First-principles data

| Formula | Space group | Theory | Real part of the dielectric constant at a wavelength of 633 nm | Imaginary part of the dielectric function at 633 nm |
|---|---|---|---|---|
| hexagonal HoCuAl | #189 | r²SCAN | -0.92 | 18 |